First-principles data

compound	symmetry	case	functional	remark	result
aqueous half-reaction [CeF2(H2O)6]²⁺ + e⁻ ⇌ [CeF2(H2O)6]⁺	-	-	r2SCAN-D4/SMD//B3LYP-D4 with no outer waters and a literature proton hydration energy	the same calculation in ωB97M-V/SMD missed its lab check; the method's mean absolute error on like measurements is 0.26 V; Ce's f orbital was held fixed, which can move it by several kJ/mol	standard potential E° vs. SHE 0.59 V
Si(100)-p(2×2) with tilted dimers and no adsorbates	-	reaction Ti(NMe2)4 → Ti(NMe2)3* + NMe2* (dissociative adsorption), 1.18 nm² surface cell	HSE06-D3(BJ)//r2SCAN+rVV10	r2SCAN+rVV10 missed its lab check on barriers; a lower path may exist; crowded by its periodic images	E_a (relative to the adsorbed state) 0.14 eV; saddle-point energy relative to the separated reactants -3.42 eV; reverse reaction barrier 0.65 eV
α-alumina	-	oxygen vacancies, +2 charge state, excluding phonon scattering by free carriers, isotropic average	r2SCAN + T-matrix and Boltzmann transport	this method missed its lab check on dopants that give free carriers; the defect's scattering is probably a little low; a lower structure may have been missed; this charge state may not be the stable one	κ_lat(300 K) at a defect concentration of 1×10¹⁷ cm⁻³ 39.5 W/(m K); lattice thermal conductivity at room temperature for a defect concentration of 1 × 10¹⁸ cm⁻³ 39.4 W/(m K); phononic thermal conductivity at room temperature with 1 × 10¹⁹ defects per cubic centimetre 38.6 W/(m K); lattice thermal conductivity κ_L (300 K, 1e20 defects/cm³) 32.7 W/(m K); κ_lat(300 K) at a defect concentration of 1×10²¹ cm⁻³ 17.7 W/(m K)
elementary step Al(C2H5)3* → Al(C2H5)2* + C2H5* on IrAl(110) with mixed Al/Ir termination	-	-	harmonic transition-state theory on rev-vdW-DF2	this method missed its lab check on barriers; a bond is so stretched that an adsorbate may be little more than its pieces; it probably has a faster way to split; no saddle, as the path falls straight to the products	base-10 logarithm of the forward reaction rate constant in s⁻¹ at 200 °C 12.5; base-10 logarithm of the forward reaction rate constant in s⁻¹ at 300 °C 12.5; base-10 logarithm of the forward reaction rate constant in s⁻¹ at 400 °C 12.5
rutile TiO2 with 1 Be for Ti and 1 O vacancy in 16 formula units	-	lowest arrangement found, stress-free, space group P1, the ideal rutile cell's axes a ≤ b, single domain at 0 K and fixed strain	DFT-PBEsol	the same calculation in r2SCAN+rVV10 missed its lab check; the rutile cell is partly reconstructed; the rutile cell can't hold a distortion that may lower it; the cell is polar, so this may be a frozen ferroelectric's response; undoped rutile TiO2 comes out much too soft	Tr(ε_static)/3 155; static dielectric constant along a 99.1; ε_b(0) 115; total (ionic + electronic) dielectric constant in the c direction 251
cation–anion codoped Pca2₁ HfO2 (Gd on 3.12% of cation sites, F on 1.56% of anion sites)	-	zero stress, single Hf31GdO63F SQS, single domain, axis 1 ∥ long axis, axis 3 ∥ P (fluorite reference)	DFT-PBEsol	not checked against measurements	piezoelectric coefficient d33 -2.1 pm/V; piezoelectric coefficient d31 -2.6 pm/V; piezoelectric coefficient d32 -1.9 pm/V; piezoelectric coefficient d15 -2.6 pm/V; piezoelectric coefficient d24 7.6 pm/V; thin-film piezoelectric coefficient d33,f along c, substrate-clamped -3.49 pm/V
zinc blende Si0.5Ge0.5	-	Rh at the Si position, alloy with ordered site occupancy, spin-only moment 1 μ_B at charge state 0, 0 μ_B at charge state -1	DFT-r2SCAN	the same atoms are lower as another defect; the carrier changes its orbital on the way; a real capture probably passes through an excited state; such barriers missed their lab check, and real ones can be far lower	Marcus electron-capture barrier, q = 0 0.00 eV; activation barrier for capture of a hole at charge -1, Marcus model 0.44 eV
titanium disilicide (TiSi2)	Fddd	Al at the Ti position	RPBE on r2SCAN geometries	not checked against measurements	defect formation energy of dissolved Al, chemical potentials fixed by bulk Al and bulk Ti 2.93 eV
densified amorphous SiO2	-	one NO molecule	r2SCAN on r2SCAN+rVV10 geometries	not checked against measurements; the glass is a bond-switching model; the search can miss sites where the gas takes an electron or reacts	ΔE_sol (free gas → lowest-energy site, negative if exothermic, median over 5 cells) 0.10 eV
rutile SnO2	P42/mnm	Ge on Sn's site, neutral, 1e20 defects/cm³	PBEsol (partly with r2SCAN force constants) + T-matrix and Boltzmann transport	the same calculation in r2SCAN missed its lab check	average inverse relaxation time for phonon-defect scattering at 1.5 THz 0.38 ns⁻¹; average inverse relaxation time for phonon-defect scattering at 2 THz 1.3 ns⁻¹; average inverse relaxation time for phonon-defect scattering at 3 THz 13 ns⁻¹; average inverse relaxation time for phonon-defect scattering at 4 THz 31 ns⁻¹; average inverse relaxation time for phonon-defect scattering at 6 THz 31 ns⁻¹; average inverse relaxation time for phonon-defect scattering at 8 THz 62 ns⁻¹
neutral P atom interacting with a neutral Lu atom in vacuum	-	state: lowest found, energy reference: free atoms	scalar-relativistic ωB97M-V	not checked against measurements	pair potential V(r) at r = 0.25 Å 9973.3 eV; pair potential V(r) at r = 0.3 Å 6318.2 eV; pair potential V(r) at r = 0.35 Å 4214.6 eV; pair potential V(r) at r = 0.4 Å 2928.2 eV; pair potential V(r) at r = 0.45 Å 2085.3 eV; pair potential V(r) at r = 0.5 Å 1504.5 eV
aqueous cleavage of the Ge-O bond of Ge(OH)3-OSiH3 (a cluster model of SiGe's oxide) by NH2OH (by its O)	-	3 additional explicit water molecules, 1 M etchant, associative mechanism	ωB97M-V/SMD//B3LYP-D4	this method missed its lab check	reactant complex (RC) electronic energy relative to infinitely separated reactants -45.3 kJ mol⁻¹; electronic energy of TS1 (Ge–O bond formation) relative to the isolated reactants -30.0 kJ mol⁻¹; relative electronic energy of the adduct intermediate (separated reactants set to zero) -64.4 kJ mol⁻¹; electronic energy of TS2 (Ge-O bond cleavage and H transfer) relative to the separated reactants 0.3 kJ mol⁻¹; ΔE_el(separated reactants → product complex) -47.2 kJ mol⁻¹